Formula & Space group & System & Theory & ¹⁷O Fermi contact term [MHz] & b(¹⁷O) in A∥ = a + 2b [MHz] & C$_{Q}$(¹⁷O) [MHz] & Site spin magnetisation (Voronoi-cell integration) [electrons] \\
\hline
alpha-quartz SiO$_{2}$ & P3$_{2}$21 & Zr–vacancy defect pair (Zr$_{\mathrm{Si}}$–V$_{\mathrm{Si}}$), charge -1, spin 1/2, about C1 symmetry, nucleus: O with 1 O at 1.32 Å and 1 Si at 1.71 Å, 1.32 Å from the atom with the most spin & PBEsol on HSE06 geometries & -12.0 & -55.2 & -12.7 & 0.316 \\